Calculated properties

We ran SevenNet-l3i5 (machine-learned potential) on substitutional Re on the Mo site in tetragonal Ti2MoPd [P4/mmm, tetragonal] (1 out of 8) and found that its substitution energy is -0.55 eV. We ran r2SCAN+rVV10 on Mo substituting for Ru (8-fold site) in V4Ru3Co [P4/mmm] (1 in 12) and found that its substitution energy is -0.12 eV. When substitutional Ag on the Pd site in hexagonal Ca2PdCuP2 [P-6m2, hexagonal] (1 out of 4) is calculated with HSE06 hybrid DFT (remark: doubtful: it includes the strain energy of another functional's geometry), the substitution energy is 1.05 eV. When substitutional H on the O site (3-fold site) in monoclinic LaAlGeO5 [C2/c, monoclinic] (1 out of 20) is calculated with r2SCAN+D3(BJ), the substitution energy is 6.55 eV. We ran SevenNet-l3i5 (machine-learned potential) on substitutional Cd on the Pd site (site 2 of 3) in orthorhombic Pd3Cu3In2 [Pmmm, orthorhombic] (1 out of 12) and found that its substitution energy is 1.09 eV. We ran PET-OMAD-S (machine-learned potential) on substitutional C on the P site in monoclinic Ba2ScP2 [C2/c, monoclinic] (1 out of 12) and found that its substitution energy is 2.81 eV. We ran HSE06 hybrid DFT on substitutional In on the Nb site in tetragonal Nb4N5 [I4/m, tetragonal] (1 out of 16) and found that its substitution energy is 4.68 eV. We ran HSE06 hybrid DFT on substitutional Sn on the Si site in tetragonal CaPd2GeSi [I4mm, tetragonal] (1 out of 5) and found that its substitution energy is 0.23 eV.